{"formula": "Mg2 O8 Pd3", "sg": "C2/m", "case": "at T = 600 K", "xc": "DFT-r2SCAN", "frequency at 50% cumulative lattice thermal conductivity [cm^-1]": 78, "frequency at 90% cumulative lattice thermal conductivity [cm^-1]": 188}
{"formula": "ordered Sr0.5Ca0.5O", "sg": "P4/mmm", "xc": "DFT-r2SCAN", "atomic volume [Å³/atom]": 15.6}
{"formula": "Gd3 N1 O1 Se2", "sg": "C2/m", "xc": "r2SCAN and HSE06", "frequency of the strongest IR mode [cm^-1]": 334, "intensity of the strongest IR band [km/mol]": 1386, "sum of infrared (IR) band intensities [km/mol]": 5767, "max. polar LO freq. [cm^-1]": 649}
{"formula": "Ag1 Ba1 La1 Se2 Te1", "sg": "Cmcm", "xc": "r2SCAN and r2SCAN+rVV10", "low-frequency dielectric constant": 14.8}
{"formula": "beta-NiAs2", "xc": "DFT-r2SCAN", "heat of formation [eV atom⁻¹]": -0.28}
{"formula": "Cu3 Se3 Ta1 Te1", "sg": "R3m", "xc": "DFT-r2SCAN", "computed bandgap [eV]": 1.58}
{"formula": "Bi2 Se2 Te1", "sg": "R3m", "case": "at T = 300 K", "xc": "r2SCAN+rVV10", "median group velocity of heat-carrying phonons along the direction of lowest thermal conductivity [km s⁻¹]": 0.92, "median τ of heat-carrying phonons along the direction of lowest κ [ps]": 89}
{"formula": "As1 La1 P4", "sg": "P2_1/m", "case": "electron transport", "xc": "HSE06 + spin-orbit coupling", "largest ratio of power factor to scattering time at 600 K with a thermopower of at least 100 μV/K in magnitude [×10¹⁰ W/(m K² s)]": 9.6}